DFT results

* Sc3Cu2Zn (space group P4/mmm): hybrid DFT (HSE06) atomic volume 17.9 Å³/atom
* CaZnGa (space group P63/mmc): optB88-vdW atomic volume 21.3 Å³/atom
* KNaS (space group P63/mmc): DFT (PBEsol) atomic volume 24.7 Å³/atom
* TiV2SiC4 (space group Pmm2): DFT (PBEsol) atomic volume 11.3 Å³/atom
* Ba4SbI5 (space group C2/m): hybrid DFT (HSE06) atomic volume 52.4 Å³/atom
* Ba2CoAl (space group R3m): hybrid DFT (HSE06) atomic volume 35.9 Å³/atom
* MgCd3Te3S (space group Cm): hybrid DFT (HSE06) atomic volume 32.1 Å³/atom
* Ge4S7Te (space group Pm): r²SCAN+D3(BJ) atomic volume 21.0 Å³/atom